Ti4MoC5 in R-3m, #166, +1.5% uniaxial strain along [0001] by DFT-PBE => average Poisson strain -0.325 %
RbKHgO2 in I4mm, #107, -2.4% uniaxial strain along [001] by DFT-PBE => average Poisson strain 0.968 %
Al3NO3 in R-3m, #166, +2% uniaxial strain along [0001] by DFT-PBEsol => average Poisson strain -0.320 %
Ge3Si3N8 in R-3m, #166, +1.2% uniaxial strain along [0001] by DFT-PBEsol => average Poisson strain -0.134 %
VSn2S6 in P-3m1, -3% uniaxial strain along [11-20] by PBE+D3(BJ) => average Poisson strain 0.859 %
MgZnO2 in P3m1, #156, -2% uniaxial strain along [0001] by DFT-PBEsol => average Poisson strain 0.657 %
Zn2SSe in P-4m2, #115, +2.4% uniaxial strain along [001] by DFT-PBE => average Poisson strain -0.829 %
In6PAs4Sb in P3m1, +2.4% uniaxial strain along [0001] by DFT-PBE => average Poisson strain -0.512 %